{"compound": "monoclinic TiTa2C3", "space_group": "C2/m", "method": "GGA-PBEsol", "lattice constant a [Å]": 13.55, "lattice constant b [Å]": 3.110, "lattice constant c [Å]": 6.214, "density [g/cm³]": 11.62, "mean distance to the nearest neighbour [Å]": 2.177, "β of the conventional cell [°]": 103.3}
{"compound": "HfGe2SiO8", "space_group": "Pm", "method": "MACE-MPA-0 (machine-learned potential)", "volume [Å³ per atom]": 10.0}
{"compound": "cubic PbZnAc2", "space_group": "Fm-3m", "system": "Sr_Ac center, 1 out of 16", "method": "r²SCAN", "lattice constant a [Å]": 8.103, "mean distance from the doped site to its 8 nearest neighbours [Å]": 3.523, "change in volume per atom [%]": -0.117}
{"compound": "orthorhombic ordered Co2Hf0.5Zr0.5Ge2", "space_group": "Cmmm", "method": "WC", "density of states within about 0.4 eV of the Fermi level [states/eV per atom]": 0.721}